With DFT (r2SCAN), we obtain for the recoil ejection of SiCl from the surface of H-terminated Si(100)-(2×1) (initially one H per dimer atom) with 5.1 H atoms per nm² replaced by Cl (center-of-mass impulse on SiCl along the outward normal, with its Si atom 1.93 Å below the highest atom and 3 Si-Si bonds to the substrate, cell area 1.18 nm², T = 0 K) (remark: Bader's method divides the host's own bonds unreliably) a net Bader charge of the kicked silicon atom prior to recoil of 0.66 e and a mean partial charge from Bader analysis on the silicon attached to it before momentum transfer of 0.27 e.
With DFT (r2SCAN), we obtain for the recoil ejection of SiCl3 from the surface of hydrogen-terminated Si<sub>0.5</sub>Ge<sub>0.5</sub> (100)-(2×1) with singly capped dimer atoms, modified by adding 4.9 × 10¹⁴ cm⁻² of HCl (entire SiCl<sub>3</sub> fragment knocked perpendicularly away from the surface, initially held by 1 Si–Ge bond with its Si atom 1.18 Å lower than the highest atom, lateral cell area 1.22 nm², 0 K) (remark: Bader's method divides the host's own bonds unreliably) a net Bader charge of the kicked silicon atom prior to recoil of 2.17 e and a mean partial charge from Bader analysis on the germanium attached to it before momentum transfer of -0.01 e.